r2SCAN gives BiZnInS₄ (space group Imma) an energy spacing of the two uppermost valence bands of 0.04 eV.
r2SCAN+rVV10 predicts that C₃₀H₂₈S₂ (space group P1̄) has an energy spacing of the two uppermost valence bands of 0.59 eV.
r2SCAN+rVV10 gives FrPbI₂Br (space group P4/mmm) an energy spacing of the two uppermost valence bands of 1.10 eV.
r2SCAN predicts that FeAsP (space group Pmn2₁) has an energy spacing of the two uppermost valence bands of 0.00 eV.
r2SCAN+rVV10 predicts that MgI2·2H2O (space group C2/m) has an energy spacing of the two uppermost valence bands of 0.07 eV.
r2SCAN+rVV10 gives Cs₅P₅Se₁₂ (space group P4̄) an energy spacing of the two uppermost valence bands of 0.13 eV.
r2SCAN+rVV10 predicts that Rb₂Ba₃Br₈ (space group C2/m) has an energy spacing of the two uppermost valence bands of 0.00 eV.
r2SCAN+rVV10 predicts that Na₂PrErSe₄ (space group P2/m) has an energy spacing of the two uppermost valence bands of 0.00 eV.
r2SCAN+rVV10 gives C₆H₄N₈O₃ (space group C2/c) an energy spacing of the two uppermost valence bands of 0.03 eV.
r2SCAN+rVV10 predicts that Ga4Se3S (space group P63mc) has an energy spacing of the two uppermost valence bands of 0.31 eV.
r2SCAN predicts that YPO₄ (space group Cmcm) has an energy spacing of the two uppermost valence bands of 0.00 eV.
r2SCAN predicts that Bi₆MgO₇(PO₄)₂ (space group C2) has an energy spacing of the two uppermost valence bands of 0.00 eV.
r2SCAN+rVV10 predicts that NaCaCl₃ (space group R3̄) has an energy spacing of the two uppermost valence bands of 0.01 eV.
r2SCAN gives SrTeO3 (space group C2) an energy spacing of the two uppermost valence bands of 0.01 eV.
r2SCAN gives Rb5Li6B11O22 (space group C2) an energy spacing of the two uppermost valence bands of 0.22 eV.
r2SCAN predicts that BaAu₂O₄ (space group I4₁/a) has an energy spacing of the two uppermost valence bands of 0.00 eV.
r2SCAN+rVV10 gives Ba5Al2As6 (space group Pbam) an energy spacing of the two uppermost valence bands of 0.00 eV.
r2SCAN+rVV10 predicts that Rb₂LaScSe₄ (space group P2/m) has an energy spacing of the two uppermost valence bands of 0.01 eV.
r2SCAN+rVV10 predicts that NaLiYCl₅ (space group C2/c) has an energy spacing of the two uppermost valence bands of 0.00 eV.
r2SCAN gives Sm₂OS₂ (space group P2₁/c) an energy spacing of the two uppermost valence bands of 0.15 eV.
r2SCAN+rVV10 gives C₉H₁₂N₄O (space group P2₁) an energy spacing of the two uppermost valence bands of 0.00 eV.
r2SCAN+rVV10 predicts that C₁₀H₁₀N₄NiS₄ (space group C2/c) has an energy spacing of the two uppermost valence bands of 0.00 eV.
r2SCAN gives Cs₂Tl₂CdF₆ (space group C2/m) an energy spacing of the two uppermost valence bands of 0.17 eV.
r2SCAN gives Ra₂La₂MgTi₃O₁₂ (space group R3̄m) an energy spacing of the two uppermost valence bands of 0.00 eV.